First-principles data

| Formula | System | Method | Remark | Result |
|---|---|---|---|---|
| a-SiC:H (42 at.% H, Si40C44H60) | reaction Si-C + NH3 → Si-NH2 + H-C of one molecule with one Si-C bond, at one 1.88 Å bond picked as typical, with the attacked Si bonded to 4 C, and the leaving C to 2 H and 2 Si at angles of 107°, 108° and 111° to the bond | transition-state theory on r2SCAN+rVV10 | not checked against measurements; the glass is a bond-switching model; no tunnelling or back reaction | log10 of the prefactor in s⁻¹ (including the zero-point term, 25 °C) 10.9; log10 of the rate constant in s⁻¹ (once the molecule is beside the bond, 400 °C) -17.9; log10 of the rate per bond in s⁻¹ (in equilibrium with the gas at 1 bar, 400 °C) -21.5; log10 of the prefactor in s⁻¹ (including the zero-point term, 400 °C) 11.0; log10 of the rate constant in s⁻¹ (once the molecule is beside the bond, 900 °C) -5.6; log10 of the rate per bond in s⁻¹ (in equilibrium with the gas at 1 bar, 900 °C) -9.9 |
| Si4O5N2 (amorphous) | reaction Si-N + HF → Si-F + H-N of one molecule with one Si-N bond, at one 1.84 Å bond picked for a low product, with the attacked Si bonded to 3 O and 1 N, and the leaving N to 3 Si at angles of 110° and 142° to the bond | transition-state theory on r2SCAN+rVV10 | not checked against measurements; a learned potential made the glass; rough, as the saddle's unstable mode wasn't resolved; no tunnelling or back reaction | log10 of the prefactor in s⁻¹ (including the zero-point term, 900 °C) 13.0 |
| OSG network (SiCOH) of composition Si32C16O48H32 whose bridging units are 25% CH2 | reaction Si-C + H2O → Si-OH + H-C of one molecule with one Si-C bond, at one 1.84 Å bond picked for a low transition state, with the attacked Si bonded to 2 O and 2 C, and the leaving C to 2 H and 2 Si at angles of 105°, 113° and 122° to the bond | transition-state theory on r2SCAN+rVV10 | not checked against measurements; the glass is a bond-switching model; no tunnelling or back reaction | log10 of the prefactor in s⁻¹ (including the zero-point term, 900 °C) 12.1 |
| amorphous hydrogenated silicon carbonitride (a-SiCN:H) containing 39 at.% hydrogen (Si36N22C28H54 model) | reaction Si-N + H2O → Si-OH + H-N of one molecule with one Si-N bond, at one 1.75 Å bond picked for a low transition state, with the attacked Si bonded to 1 H and 3 N, and the leaving N to 3 Si at angles of 113° and 122° to the bond | transition-state theory on r2SCAN+rVV10 | not checked against measurements; the glass is a bond-switching model; the highest of 2 saddles; no tunnelling or back reaction | log10 of the prefactor in s⁻¹ (including the zero-point term, 900 °C) 11.1 |
| Si28B6P4O75 model of BPSG with three B and two P for every 14 Si | reaction B-O + HCl → B-Cl + H-O of one molecule with one B-O bond, at one 1.35 Å bond picked for a low product, with the attacked B bonded to 3 O, and the leaving O to 1 B and 1 Si at an angle of 134° to the bond | transition-state theory on r2SCAN+rVV10 | not checked against measurements; the glass is a bond-switching model; the attacked bond doesn't fully break; no tunnelling or back reaction | log10 of the prefactor in s⁻¹ (including the zero-point term, 25 °C) 12.3; log10 of the rate constant in s⁻¹ (once the molecule is beside the bond, 400 °C) 6.5; log10 of the rate per bond in s⁻¹ (in equilibrium with the gas at 1 bar, 400 °C) -0.8; log10 of the prefactor in s⁻¹ (including the zero-point term, 400 °C) 12.5; log10 of the rate constant in s⁻¹ (once the molecule is beside the bond, 900 °C) 9.1; log10 of the rate per bond in s⁻¹ (in equilibrium with the gas at 1 bar, 900 °C) 1.9 |
| SiO2 glass of ordinary density modelled by the bond-switching method | reaction Si-O + H2O → Si-OH + H-O of one molecule with one Si-O bond, at one 1.62 Å bond picked as typical, with the attacked Si bonded to 4 O, and the leaving O to 2 Si at an angle of 157° to the bond | transition-state theory on r2SCAN+rVV10 | not checked against measurements; the glass is a bond-switching model; rough, as the saddle's unstable mode wasn't resolved; no tunnelling or back reaction | log10 of the prefactor in s⁻¹ (including the zero-point term, 25 °C) 12.4; log10 of the rate constant in s⁻¹ (once the molecule is beside the bond, 400 °C) -3.1; log10 of the rate per bond in s⁻¹ (in equilibrium with the gas at 1 bar, 400 °C) -7.5; log10 of the prefactor in s⁻¹ (including the zero-point term, 400 °C) 11.8; log10 of the rate constant in s⁻¹ (once the molecule is beside the bond, 900 °C) 3.0; log10 of the rate per bond in s⁻¹ (in equilibrium with the gas at 1 bar, 900 °C) -2.2 |
| GeO2 (amorphous) | reaction Ge-O + H2 → Ge-H + H-O of one molecule with one Ge-O bond, at one 1.77 Å bond picked for a low transition state, with the attacked Ge bonded to 4 O, and the leaving O to 2 Ge at an angle of 116° to the bond | transition-state theory on r2SCAN+rVV10 | not checked against measurements; a learned potential made the glass; reducing the cations instead may be far more favourable; no tunnelling or back reaction | log10 of the prefactor in s⁻¹ (including the zero-point term, 900 °C) 9.8 |
| Si-rich a-SiN:H with 13 at.% H (Si52N56H16 model) | reaction Si-N + H2 → Si-H + H-N of one molecule with one Si-N bond, at one 1.75 Å bond picked as typical, with the attacked Si bonded to 4 N, and the leaving N to 3 Si at angles of 125° and 127° to the bond | transition-state theory on r2SCAN+rVV10 | not checked against measurements; the glass is a bond-switching model; other bonds change too; the highest of 2 saddles; a higher saddle may lie on the way; no tunnelling or back reaction | log10 of the prefactor in s⁻¹ (including the zero-point term, 900 °C) 9.5 |
| OSG network (SiCOH) of composition Si27C18O45H54 with 1.5 silicon atoms per CH3 group | reaction Si-O + H2 → Si-H + H-O of one molecule with one Si-O bond, at one 1.63 Å bond picked for a low transition state, with the attacked Si bonded to 3 O and 1 C, and the leaving O to 2 Si at an angle of 134° to the bond | transition-state theory on r2SCAN+rVV10 | not checked against measurements; the glass is a bond-switching model; no tunnelling or back reaction | log10 of the prefactor in s⁻¹ (including the zero-point term, 900 °C) 10.5 |
| InGaZnO4 (amorphous) | reaction In-O + H2O → In-OH + H-O of one molecule with one In-O bond, at one 2.09 Å bond picked as typical, with the attacked In bonded to 5 O, and the leaving O to 1 Ga, 1 Zn and 1 In at angles of 102° and 137° to the bond | transition-state theory on r2SCAN+rVV10 | not checked against measurements; a learned potential made the glass; other bonds change too; includes the molecule's move from another atom, where it may react more easily; rough, as the saddle's unstable mode wasn't resolved; the attacked bond doesn't fully break; no tunnelling or back reaction | log10 of the prefactor in s⁻¹ (including the zero-point term, 25 °C) 13.0; log10 of the prefactor in s⁻¹ (including the zero-point term, 400 °C) 13.1; log10 of the prefactor in s⁻¹ (including the zero-point term, 900 °C) 13.2 |
| Sc2O3 (amorphous) | reaction Sc-O + H2O → Sc-OH + H-O of one molecule with one Sc-O bond, at one 2.11 Å bond picked for a low transition state and for a low product, with the attacked Sc bonded to 6 O, and the leaving O to 4 Sc at angles of 101°, 104° and 113° to the bond | transition-state theory on r2SCAN+rVV10 | not checked against measurements; a learned potential made the glass; the attacked bond doesn't fully break; no tunnelling or back reaction | log10 of the prefactor in s⁻¹ (including the zero-point term, 25 °C) 13.8; log10 of the prefactor in s⁻¹ (including the zero-point term, 400 °C) 13.4; log10 of the prefactor in s⁻¹ (including the zero-point term, 900 °C) 13.4 |
| amorphous SiOCN network in which 11% of the atoms are hydrogen (simulation cell Si40O40N18C10H14) | reaction Si-C + HF → Si-F + H-C of one molecule with one Si-C bond, at one 1.86 Å bond picked as typical, with the attacked Si bonded to 2 O, 1 N and 1 C, and the leaving C to 2 H and 2 Si at angles of 109°, 110° and 112° to the bond | transition-state theory on r2SCAN+rVV10 | not checked against measurements; the glass is a bond-switching model; no tunnelling or back reaction | log10 of the prefactor in s⁻¹ (including the zero-point term, 25 °C) 14.1; log10 of the rate constant in s⁻¹ (once the molecule is beside the bond, 400 °C) 1.5; log10 of the rate per bond in s⁻¹ (in equilibrium with the gas at 1 bar, 400 °C) -4.1; log10 of the prefactor in s⁻¹ (including the zero-point term, 400 °C) 13.0; log10 of the rate constant in s⁻¹ (once the molecule is beside the bond, 900 °C) 6.1; log10 of the rate per bond in s⁻¹ (in equilibrium with the gas at 1 bar, 900 °C) 0.1 |